DFT results

Pb on Bi's site in Bi12SnO20 in I23 was studied in the study of a defect (r2SCAN, along one configuration coordinate), where its Huang–Rhys parameter S of the defect center equals 17.6 and its room-temperature linewidth of the acceptor emission band equals 0.55 eV.

A Li-for-Zn substitution in triclinic Zn6VO4(PO4)3 in P1 was studied in the study of a defect (r2SCAN, along one configuration coordinate), where its Huang–Rhys parameter S of the defect center equals 14.2 and its room-temperature linewidth of the acceptor emission band equals 0.80 eV.

Within the study of a defect (r2SCAN, along one configuration coordinate), a Tl-for-Pb substitution in monoclinic Pb4TiO6 in Cc is found to have a Huang–Rhys parameter S of the defect center of 25.9 and a room-temperature linewidth of the acceptor emission band of 0.586 eV.